{"formula": "TiMo3", "sg": "Immm", "case": "(010) surface, 4.4 Å film", "xc": "r2SCAN", "average nearest-neighbour interatomic distance [angstrom]": 2.579, "slab thickness between the outermost nuclei [angstrom]": 2.315, "shortest interatomic distance [angstrom]": 2.511}
{"formula": "PtCs4O4", "sg": "I4/m, no. 87", "xc": "PBEsol", "V/N [Å^3/atom]": 23.7}
{"formula": "Y2Se2Te", "sg": "Immm, no. 71", "case": "phosphorus atom occupying a tellurium lattice site, sublattice concentration 1/7", "xc": "PBEsol", "substitutional energy [eV]": 1.77}
{"formula": "SnNiRhLaAs(100) surface", "sg": "P4/nmm, no. 129", "case": "film 8.6 angstroms in thickness", "xc": "PBEsol", "E_vac − EF [eV]": 4.06}
{"formula": "RuCu3Al6", "sg": "P3m1", "case": "Cd substituting for Al (site 1 of 6), 1 in 18", "xc": "OFR2", "remark": "doubtful: it includes the strain energy of another functional's geometry", "substitutional energy [eV]": 0.84}
{"formula": "Ni7AgAu4In4", "sg": "P-43m", "xc": "r2SCAN", "remark": "doubtful", "refractive index at a wavelength of 589 nm": 2.343, "refractive index at a wavelength of 193 nm": 1.393}
{"formula": "Mg2PtSn", "sg": "P63/mmc", "case": "(0001) surface, 12.6 Å film", "xc": "PBEsol", "E_vac − EF [eV]": 2.71}
{"formula": "Cu2BeCl4", "sg": "I-42m, no. 121", "case": "neutral copper monovacancy, calculated in a cell of 35 atoms", "xc": "OFR2", "theoretical largest eigenvalue gap in the neighborhood of the Fermi level [eV]": 2.589, "theoretical HOMO-LUMO gap [eV]": 0.000}